Compound & Symmetry & System & Method & Remark & Result \\
\hline
α-cristobalite SiO2(101) with 4.9 single silanols per nm² & - & band of the Si-O stretch of OH bonded to Si (mixed with the bend of OH bonded to Si; motion of the slab's own bonds; the higher in wavenumber of 2 such; one mode per cell) at the reacting site before the step O-SiMe3* + ZrCp(NMe2)3 → O-Zr(C5H5)(NMe2)2* + SiMe3(NMe2) (earlier: SiMe3(NMe2) binds at O-H and loses NMe2 as HNMe2), 1.6 nm² cell & rev-vdW-DF2 & such values missed their lab check in r2SCAN+rVV10 & harmonic vibrational frequency 928 cm-1 \\
4H-carborundum & - & C_i–As_Si, 4H polytype, charge -1, C1 symmetry, local vibrational mode: the 2nd highest of 2 & HSE06 at r2SCAN's lattice & - & harmonic frequency 1026 cm-1 \\
hydroxylated (-111) face of monoclinic-phase HfO2 with singly coordinated OH at 2.3 nm⁻² and bridging OH at 2.3 nm⁻² & - & gain peak (mostly the bend of OH bonded to two Hf) in the infrared difference spectrum (after less before, reacting groups only, field normal to the surface, 20 cm-1 line width) of the step O-H* + O-Hf(OH)3* → (O)2Hf(OH)2* + H2O (earlier: HfCl4 binds at O-H and loses Cl as HCl, then H2O replaces the grafted group's Cl with OH, releasing HCl (three times)), 1.3 nm² cell & r2SCAN+rVV10 & such values missed their lab check in r2SCAN+rVV10; the product may have lower forms & harmonic vibrational frequency 1076 cm-1 \\
cubic yttrium(III) oxide & #206 & H_i–Hf_Y, charge -1, C1 symmetry, local vibrational mode: the highest of 3 & PBEsol at r2SCAN's lattice & - & harmonic frequency 1116 cm-1 \\
clean (111) surface of iridium & - & band of the bend of IrH bonded to 9 Ir (the higher in wavenumber of 2 such; one mode per cell) at the reacting site before the step Et* + H* → C2H6 (earlier: C2H6 dissociates at a bond to H), 1.0 nm² cell & rev-vdW-DF2 & such values missed their lab check in r2SCAN+rVV10 & harmonic vibrational frequency 451 cm-1 \\
(0001) face of beta-Si3N4 carrying 6.0 NH2 sites and 6.0 NH sites per nm² & - & band of the scissor of NH2 bonded to Si (4 modes per cell) at the reacting site before the step Ru(chd)(CO)3 → Ru(chd)(CO)2* + CO (chd = 1,3-cyclohexadiene), 1.5 nm² cell & rev-vdW-DF2 & such values missed their lab check in r2SCAN+rVV10 & harmonic freq. (intensity-weighted avg.) 1482 cm-1 \\
clean (0001) surface of ruthenium & - & band of the C-H stretch of CH3 bonded to N (the higher in wavenumber of 2 such; 2 modes per cell) at the reacting site before the step NMe2* → NMe* + CH3* (earlier: NMe2 is adsorbed alone), 1.0 nm² cell & r2SCAN+rVV10 & such values missed their lab check in r2SCAN+rVV10 & harmonic freq. (intensity-weighted avg.) 2983 cm-1; Morse-estimated fundamental ν_01 2818 cm-1; harmonic frequency of the deuterated isotopologue (D replacing H) 2178 cm-1 \\
hydroxylated α-Al2O3(0001) surface with 15.3 bridging OH groups per nm² & - & band of the antisymmetric Si-O stretch of O bonded to two Al and Si (mixed with the rock of CH3 bonded to Si; one mode per cell) at the reacting site after the step O-H* + O-SiMe2(NMe2)* → (O)2SiMe2* + HNMe2 (earlier: SiMe2(NMe2)2 binds at O-H and loses NMe2 as HNMe2), 1.4 nm² cell & rev-vdW-DF2 & such values missed their lab check in r2SCAN+rVV10; the product may have lower forms & harmonic vibrational frequency 863 cm-1 \\
bare Si(100), with buckled dimers (p(2×2)) & - & band of the Hf-N stretch of N bonded to two C and Hf (mixed with the symmetric Hf-C stretch of CH bonded to two C and Hf; the lower in wavenumber of 2 such; one mode per cell) at the reacting site after the step HfCp(NMe2)3 → Hf(C5H5)(NMe2)2* + NMe2*, 1.2 nm² cell & r2SCAN+rVV10 & the product may have lower forms & harmonic vibrational frequency 302 cm-1; harmonic frequency of the deuterated isotopologue (D replacing H) 275 cm-1 \\
hydroxylated m-ZrO2(-111) (4.5 μ-OH per nm²) & - & band of the rock of CH3 bonded to Si (mixed with the antisymmetric Si-C stretch of CH3 bonded to Si; the lower in wavenumber of 2 such; 2 modes per cell) at the reacting site after the step O-H* + SiMe3(NMe2) → O-SiMe3* + HNMe2, 1.3 nm² cell & r2SCAN+rVV10 & such values missed their lab check in r2SCAN+rVV10; the product may have lower forms & harmonic freq. (intensity-weighted avg.) 757 cm-1; harmonic frequency of the deuterated isotopologue (D replacing H) 620 cm-1 \\
zinc-blende aluminium arsenide & #216 & Si_Al–Si_Al, charge 0, Cs symmetry, local vibrational mode: the 2nd highest of 6 found about its light atoms, in a phonon gap & PBEsol at r2SCAN's lattice & its lab check passed, but had no case like this; the defect has a further local mode, which wasn't calculated & vibrational wavenumber in the harmonic approximation using a cell with 64 sites and a single k point 315 cm-1 \\
wurtzite aluminium nitride & - & V_N–B_Al, charge +2, Cs symmetry, local vibrational mode: the 2nd highest of 2 & RPBE at r2SCAN's lattice & - & harmonic frequency 965 cm-1 \\
clean InAs(110) & - & band of the symmetric C-H stretch of CH3 bonded to Si (3 modes per cell) at the reacting site after the step SiMe3(NMe2) → SiMe3* + NMe2*, 1.6 nm² cell & rev-vdW-DF2 & the product may have lower forms & harmonic freq. (intensity-weighted avg.) 2908 cm-1 \\
clean (110) surface of molybdenum & - & gain peak (mostly the C-H stretch of CH3 bonded to In and Mo) in the infrared difference spectrum (after less before, reacting groups only, field normal to the surface, 20 cm-1 line width) of the step InMe3 → InMe2* + Me*, 1.1 nm² cell & r2SCAN+rVV10 & such values missed their lab check in r2SCAN+rVV10; the product may have lower forms & harmonic vibrational frequency 2550 cm-1 \\
ZB gallium(III) arsenide & - & Li_i–Si_As, charge 0, C3v symmetry, local vibrational mode: the 3rd highest of 4, shared by the defect's Si and Li, 2-fold degenerate & PBEsol at r2SCAN's lattice & - & vibrational wavenumber in the harmonic approximation using a cell with 64 sites and a single k point 346 cm-1 \\
zinc-blende InP & F-43m & P on In's site next to P on In's site, charge -2, C1 symmetry, local vibrational mode: the 5th highest of 10 found about its light atoms & r²SCAN & further local modes may be missing & harmonic frequency 370 cm-1 \\
diamond-cubic Ge & Fd-3m & Al on Ge's site next to Bi on Ge's site, at the measured lattice, charge 0, C3v symmetry, local vibrational mode: the highest of 2, 2-fold degenerate & r²SCAN & - & harmonic frequency 398 cm-1; vibrational wavenumber in the harmonic approximation using a cell with 64 sites and a single k point 404 cm-1 \\
2H-tungsten disulphide & - & H_i–V_W, 2H polytype, at the measured lattice, charge 0, Cs symmetry, local vibrational mode: the highest of 3, mainly a stretch of S-H & GGA-PBEsol & - & harmonic frequency 2411 cm-1 \\
2H-WSe2 & P63/mmc & Cl on Se's site next to a vacancy of Se, 2H polytype, at the measured lattice, charge +1, C3v symmetry, local vibrational mode: the only one & HSE & may lie within the host's longitudinal optical band & harmonic frequency 334 cm-1 \\
cubic boron monoarsenide & - & H_i–As_B, charge 0, C3v symmetry, local vibrational mode: the 2nd highest of 2, a bend or wag of H across its bond to As, 2-fold degenerate & RPBE at r2SCAN's lattice & - & vibrational wavenumber in the harmonic approximation using a cell with 64 sites and a single k point 956 cm-1 \\
amorphous InGaZnO4 surface model (OH coverage = 6.9 nm⁻²) & - & loss peak (mostly the Si-H stretch of SiH2 bonded to N and O) in the infrared difference spectrum (after less before, reacting groups only, field normal to the surface, 20 cm-1 line width) of the step O-H* + O-SiH2(NEt2)* → (O)2SiH2* + HNEt2 (earlier: SiH2(NEt2)2 binds at O-H and loses NEt2 as HNEt2), 1.2 nm² cell & r2SCAN+rVV10 & such values missed their lab check in r2SCAN+rVV10; one small patch, and a learned potential made the glass; the product may have lower forms & harmonic vibrational frequency 2128 cm-1 \\
wurtzite gallium(III) nitride & - & Be_i–Sc_Ga, charge +2, Cs symmetry, local vibrational mode: the highest of 7, mainly a stretch of N-Be & RPBE at r2SCAN's lattice & - & harmonic frequency 904 cm-1 \\